Simulation summary

Calculations on ZrGe2SiO8 [C2/m] with LDA yield a formation energy per atom of -2.64 eV per atom. With PBEsol, we obtain for B2 CoAl [Pm-3m, #221] (under an applied pressure of 10 GPa) a mean atomic volume of 10.8 Å3/atom. With LDA, we obtain for BaPb3 [R-3m, #166] ([0001] axis strained uniaxially by +2%) a mean atomic volume of 31.6 Å3/atom. Calculations on a freestanding sheet of SnGeBi4Te8 (isotropic in-plane strain of +3.6%) with PBEsol yield an EA of 4.81 eV.